Computed values

Compound, Symmetry, Method, Remark, Result
As1 In4 N2 P1, "P-42m, #111", DFT (r2SCAN), -, shear modulus (VRH average) 36.05 GPa; Young's modulus (Voigt–Reuss–Hill average) 95.37 GPa; elastic tensor component C11 126.4 GPa; elastic tensor component C12 73.47 GPa; elastic tensor component C13 73.42 GPa; elastic tensor component C33 115.0 GPa
intermetallic CaYTiPt2, "I-4m2, #119", PET-OMAD-S (machine-learned potential), -, shear modulus (VRH average) 18.39 GPa; Young's modulus (Voigt–Reuss–Hill average) 51.79 GPa; elastic tensor component C11 109.1 GPa; elastic tensor component C12 82.89 GPa; elastic tensor component C13 85.42 GPa; elastic tensor component C33 124.8 GPa
potassium rubidium bismuth fluoride K2RbBiF6, "R3, #146", DFT (PBEsol), -, shear modulus (VRH average) 9.89 GPa; Young's modulus (Voigt–Reuss–Hill average) 26.34 GPa; elastic tensor component C11 48.03 GPa; elastic tensor component C12 27.69 GPa; elastic tensor component C13 18.63 GPa; elastic tensor component C33 26.00 GPa
ordered ZrSe0.25S0.75, "I4mm, #107", PET-OMAD-S (machine-learned potential), -, "shear modulus (VRH average) 47.75 GPa; Young's modulus (Voigt–Reuss–Hill average) 125.2 GPa; maximum phonon frequency at Γ (simulation cell) 326.3 1/cm; energy of mixing ΔE_mix (reference states: ZrS and ZrSe, both in space group P4/nmm) 15.94 meV per atom; Poisson's ratio ν_H in the Hill approximation 0.311; longitudinal sound velocity v_l (polycrystalline) 5.278 km s⁻¹"
intermetallic Y2LuAuZn2, "P-3m1, #164", PET-OMat-S (machine-learned potential), -, shear modulus (VRH average) 34.92 GPa; Young's modulus (Voigt–Reuss–Hill average) 89.78 GPa; elastic tensor component C11 121.0 GPa; elastic tensor component C12 47.60 GPa; elastic tensor component C13 42.17 GPa; elastic tensor component C33 121.8 GPa
intermetallic Mo5Al, "Cmmm, #65", PET-MAD-S 1.6 (machine-learned potential), -, shear modulus (VRH average) 79.18 GPa; Young's modulus (Voigt–Reuss–Hill average) 208.5 GPa; Poisson's ratio ν_H in the Hill approximation 0.317; longitudinal sound velocity v_l (polycrystalline) 5.703 km s⁻¹; v_t (polycrystal) 2.953 km s⁻¹; Debye temperature from elastic wave velocities 395.2 K
gallium vanadium oxide GaVO4, "Cmcm, #63", DFT (PBEsol), -, shear modulus (VRH average) 58.41 GPa; Young's modulus (Voigt–Reuss–Hill average) 147.5 GPa; Poisson's ratio ν_H in the Hill approximation 0.263; longitudinal sound velocity v_l (polycrystalline) 6.388 km s⁻¹; v_t (polycrystal) 3.624 km s⁻¹
intermetallic TaV5, "Cmmm, #65", MACE-MPA-0 (machine-learned potential), -, shear modulus (VRH average) 25.20 GPa; Young's modulus (Voigt–Reuss–Hill average) 72.13 GPa; Poisson's ratio ν_H in the Hill approximation 0.431; longitudinal sound velocity v_l (polycrystalline) 4.958 km s⁻¹; v_t (polycrystal) 1.724 km s⁻¹; Debye temperature from elastic wave velocities 240.8 K
LiScC, F-43m, PET-OMAD-S+D3(BJ) (machine-learned potential), -, shear modulus (VRH average) 52.95 GPa; Young's modulus (Voigt–Reuss–Hill average) 138.1 GPa; elastic tensor component C11 243.2 GPa; elastic tensor component C12 54.09 GPa; elastic tensor component C44 35.18 GPa; Poisson's ratio ν_H in the Hill approximation 0.303
potassium indium gallium oxide K3In2GaO6, "C2/m, #12", SevenNet-l3i5 (machine-learned potential), -, shear modulus (VRH average) 43.38 GPa; Young's modulus (Voigt–Reuss–Hill average) 111.4 GPa; Poisson's ratio ν_H in the Hill approximation 0.284; longitudinal sound velocity v_l (polycrystalline) 5.382 km s⁻¹; v_t (polycrystal) 2.957 km s⁻¹; Debye temperature from elastic wave velocities 404.3 K
As1 B1 Ga1 N1, "P-6m2, #187", SevenNet-0+D3(BJ) (machine-learned potential), doubtful: it relaxed to a cell whose proportions differ from the given one's by over 8%, shear modulus (VRH average) 26.95 GPa; Young's modulus (Voigt–Reuss–Hill average) 72.35 GPa; elastic tensor component C11 301.1 GPa; elastic tensor component C12 162.1 GPa; elastic tensor component C13 24.39 GPa; elastic tensor component C33 35.95 GPa
intermetallic Nb2Ni, "P6_3/mmc, #194", MACE-MPA-0 (machine-learned potential), -, shear modulus (VRH average) 41.67 GPa; Young's modulus (Voigt–Reuss–Hill average) 115.7 GPa; Poisson's ratio ν_H in the Hill approximation 0.388; longitudinal sound velocity v_l (polycrystalline) 5.149 km s⁻¹; v_t (polycrystal) 2.205 km s⁻¹; Debye temperature from elastic wave velocities 295.7 K
Al2 N1 P1, "R3m, #160", DFT-LDA, -, shear modulus (VRH average) 54.66 GPa; Young's modulus (Voigt–Reuss–Hill average) 141.8 GPa; elastic tensor component C11 183.7 GPa; elastic tensor component C12 64.53 GPa; elastic tensor component C13 72.96 GPa; elastic tensor component C33 282.6 GPa
Ba1 O9 Sn2 Sr2 Zr1, "P3m1, #156", rigid-ion Morse (force field), -, shear modulus (VRH average) 93.56 GPa; Young's modulus (Voigt–Reuss–Hill average) 235.3 GPa; elastic tensor component C11 283.6 GPa; elastic tensor component C12 97.19 GPa; elastic tensor component C13 104.6 GPa; elastic tensor component C33 276.1 GPa
magnesium lithium titanium selenide MgLi2TiSe4, "I-4, #82", PET-MAD-S 1.6 (machine-learned potential), -, shear modulus (VRH average) 10.87 GPa; Young's modulus (Voigt–Reuss–Hill average) 29.34 GPa; elastic tensor component C11 43.05 GPa; elastic tensor component C12 24.94 GPa; elastic tensor component C13 28.89 GPa; elastic tensor component C33 41.64 GPa
Sr3BeN2O, P4/mmm, MACE-MPA-0 (machine-learned potential), -, shear modulus (VRH average) 38.88 GPa; Young's modulus (Voigt–Reuss–Hill average) 99.95 GPa; elastic tensor component C11 146.8 GPa; elastic tensor component C12 40.82 GPa; elastic tensor component C13 43.64 GPa; elastic tensor component C33 148.6 GPa
intermetallic MgPt6Sn, "P4/mmm, #123", MACE-MPA-0 (machine-learned potential), -, shear modulus (VRH average) 62.85 GPa; Young's modulus (Voigt–Reuss–Hill average) 169.5 GPa; elastic tensor component C11 245.0 GPa; elastic tensor component C12 153.7 GPa; elastic tensor component C13 158.9 GPa; elastic tensor component C33 245.3 GPa
C3 In1 Lu1 N6, "R3, #146", PET-MAD-S 1.6 (machine-learned potential), -, "shear modulus (VRH average) 23.74 GPa; Young's modulus (Voigt–Reuss–Hill average) 60.80 GPa; maximum phonon frequency at Γ (simulation cell) 2030 1/cm; energy of mixing ΔE_mix (reference states: Lu2C3N6 and In2C3N6, both in space group R32) -9.406 meV per atom; Poisson's ratio ν_H in the Hill approximation 0.281; longitudinal sound velocity v_l (polycrystalline) 4.258 km s⁻¹"
MoCoRh5Pb, Pmmm, PET-OMat-S (machine-learned potential), -, shear modulus (VRH average) 98.27 GPa; Young's modulus (Voigt–Reuss–Hill average) 251.4 GPa; Poisson's ratio ν_H in the Hill approximation 0.279; longitudinal sound velocity v_l (polycrystalline) 5.118 km s⁻¹; v_t (polycrystal) 2.833 km s⁻¹; Debye temperature from elastic wave velocities 382.2 K
silver titanium sulfide Ag4TiS4, "I-42m, #121", DFT (PBEsol), -, shear modulus (VRH average) 14.66 GPa; Young's modulus (Voigt–Reuss–Hill average) 40.50 GPa; elastic tensor component C11 100.1 GPa; elastic tensor component C12 54.00 GPa; elastic tensor component C13 45.29 GPa
Ge1 K2 Mg1 S4, "I-42m, #121", DFT (PBEsol), -, shear modulus (VRH average) 15.63 GPa; Young's modulus (Voigt–Reuss–Hill average) 39.49 GPa; elastic tensor component C11 51.00 GPa; elastic tensor component C12 11.71 GPa; elastic tensor component C13 9.98 GPa
Al1 O7 Si2 Y1, "C2, #5", MACE-MPA-0 (machine-learned potential), -, shear modulus (VRH average) 72.48 GPa; Young's modulus (Voigt–Reuss–Hill average) 188.1 GPa; Poisson's ratio ν_H in the Hill approximation 0.298; longitudinal sound velocity v_l (polycrystalline) 8.137 km s⁻¹; v_t (polycrystal) 4.368 km s⁻¹; Debye temperature from elastic wave velocities 647.3 K
intermetallic BeOsSn, "I4mm, #107", DFT (PBEsol), -, shear modulus (VRH average) 117.4 GPa; Young's modulus (Voigt–Reuss–Hill average) 287.9 GPa; elastic tensor component C11 343.7 GPa; elastic tensor component C12 115.0 GPa; elastic tensor component C13 95.58 GPa; elastic tensor component C33 284.8 GPa
rubidium sodium niobium oxide RbNa2NbO4, "I-42m, #121", DFT (r2SCAN), -, shear modulus (VRH average) 19.59 GPa; Young's modulus (Voigt–Reuss–Hill average) 50.99 GPa; elastic tensor component C11 96.55 GPa; elastic tensor component C12 28.92 GPa; elastic tensor component C13 27.39 GPa
O8 Pb6 Si1, "F-43m, #216", MACE-MPA-0+D3(BJ) (machine-learned potential), -, shear modulus (VRH average) 18.99 GPa; Young's modulus (Voigt–Reuss–Hill average) 48.44 GPa; elastic tensor component C11 54.03 GPa; elastic tensor component C12 26.97 GPa; elastic tensor component C44 23.83 GPa; maximum phonon frequency at Γ (simulation cell) 810.9 1/cm
magnesium beryllium oxide Mg2BeO3, "Cc, #9", MACE-MPA-0 (machine-learned potential), -, shear modulus (VRH average) 64.83 GPa; Young's modulus (Voigt–Reuss–Hill average) 167.7 GPa; Poisson's ratio ν_H in the Hill approximation 0.294; longitudinal sound velocity v_l (polycrystalline) 8.841 km s⁻¹; v_t (polycrystal) 4.779 km s⁻¹; Debye temperature from elastic wave velocities 729.9 K
CuGaSnTe4, I-4, DFT (PBEsol), -, shear modulus (VRH average) 18.41 GPa; Young's modulus (Voigt–Reuss–Hill average) 46.11 GPa; elastic tensor component C11 47.82 GPa; elastic tensor component C12 23.91 GPa; elastic tensor component C13 22.13 GPa; elastic tensor component C33 47.56 GPa
Al2 Mn1 S2 Se2, "P1, #1", DFT (PBEsol), -, shear modulus (VRH average) 20.95 GPa; Young's modulus (Voigt–Reuss–Hill average) 53.43 GPa; highest spin moment of any atom 4.134 Bohr magnetons; Poisson's ratio ν_H in the Hill approximation 0.275; longitudinal sound velocity v_l (polycrystalline) 4.401 km s⁻¹; v_t (polycrystal) 2.452 km s⁻¹
VMoPd, P4/nmm, PET-OMAD-S (machine-learned potential), -, shear modulus (VRH average) 70.01 GPa; Young's modulus (Voigt–Reuss–Hill average) 189.6 GPa; elastic tensor component C11 301.5 GPa; elastic tensor component C12 195.7 GPa; elastic tensor component C13 173.6 GPa; elastic tensor component C33 269.6 GPa
Ni2AgIn3, Cmmm, MACE-MPA-0 (machine-learned potential), -, shear modulus (VRH average) 36.07 GPa; Young's modulus (Voigt–Reuss–Hill average) 94.01 GPa; Poisson's ratio ν_H in the Hill approximation 0.303; longitudinal sound velocity v_l (polycrystalline) 3.965 km s⁻¹; v_t (polycrystal) 2.107 km s⁻¹; Debye temperature from elastic wave velocities 260.9 K
francium cesium bromide FrCs3Br4, "Cmmm, #65", DFT (PBEsol), -, shear modulus (VRH average) 5.59 GPa; Young's modulus (Voigt–Reuss–Hill average) 14.60 GPa; Poisson's ratio ν_H in the Hill approximation 0.306; longitudinal sound velocity v_l (polycrystalline) 2.201 km s⁻¹; v_t (polycrystal) 1.163 km s⁻¹
intermetallic MgY2Cu, "P4/mmm, #123", MACE-MPA-0 (machine-learned potential), -, shear modulus (VRH average) 24.18 GPa; Young's modulus (Voigt–Reuss–Hill average) 62.50 GPa; elastic tensor component C11 79.75 GPa; elastic tensor component C12 35.82 GPa; elastic tensor component C13 42.25 GPa; elastic tensor component C33 56.09 GPa